DFT results

low quartz (SiO₂), Ag-on-Si substitution (Ag_Si), charge 0, spin 1/2, about C2 symmetry, nucleus: Si with 4 O at 1.60 to 1.62 Å, 3.6 Å from the atom with the most spin, mean of 2 alike
functional: hybrid DFT (HSE06)
remark: HSE06, which gave the structure, may spread the hole too far; the isotropic part lacks core polarization
eigenvalue of A(²⁹Si) closest to zero: -6.63 MHz
²⁹Si principal hyperfine coupling constant (intermediate in magnitude): -6.86 MHz
²⁹Si A-tensor eigenvalue of greatest magnitude: -8.27 MHz

diamond cubic Si (Fd-3m), B on Si's site next to interstitial Mn, charge +1, spin 5/2, about C3v symmetry, nucleus: Si with 4 Si at 2.35 to 2.47 Å and 1 Mn at 2.48 Å, 2.48 Å from the atom with the most spin, mean of 3 alike
functional: hybrid DFT (HSE06)
remark: the isotropic part lacks core polarization
eigenvalue of A(²⁹Si) closest to zero: 0.51 MHz
²⁹Si principal hyperfine coupling constant (intermediate in magnitude): 2.38 MHz
²⁹Si A-tensor eigenvalue of greatest magnitude: 4.75 MHz

beta-Si₃N₄, Zn-on-Si substitution (Zn_Si), charge 0, spin 1, about Cs symmetry, nucleus: Si with 4 N at 1.72 to 1.73 Å, 4.1 Å from the atom with the most spin, mean of 2 alike
functional: hybrid DFT (HSE06)
remark: the isotropic part lacks core polarization
eigenvalue of A(²⁹Si) closest to zero: 13.3 MHz
²⁹Si principal hyperfine coupling constant (intermediate in magnitude): 13.6 MHz
²⁹Si A-tensor eigenvalue of greatest magnitude: 14.0 MHz

4H-SiC, P-on-C substitution next to a vacant C site (P_C–Va_C), 4H polytype, charge 0, spin 1/2, on the hexagonal site of C and the quasi-cubic site of C, about Cs symmetry, nucleus: Si with 4 C at 1.88 to 1.90 Å, 3.11 Å from the atom with the most spin, mean of 2 alike
functional: hybrid DFT (HSE06)
remark: this charge is never the stable one; rough, as it's sensitive to the k-mesh; the isotropic part lacks core polarization
eigenvalue of A(²⁹Si) closest to zero: -5.43 MHz
²⁹Si principal hyperfine coupling constant (intermediate in magnitude): -5.91 MHz
²⁹Si A-tensor eigenvalue of greatest magnitude: -12.8 MHz